DFT results

crystal, space group, method, result
hexagonal Rh6LuSiAs3, "P-6m2, no. 187", r2SCAN, share of sunlight that a flat surface absorbs 48 %; plasmonic quality −ε1/ε2 at 633 nm 0.00; reflectance at 633 nm 51 %; transmittance of daylight through a film 10 nm thick 21 %
L12 PbPd3, -, r2SCAN, share of sunlight that a flat surface absorbs 34 %; plasmonic quality −ε1/ε2 at 633 nm 0.43; reflectance at 633 nm 71 %; transmittance of daylight through a film 10 nm thick 14 %; contrast of the reflectance between polarisations at 633 nm 0 points; ratio of the second-greatest to the greatest of the three principal plasma energies 1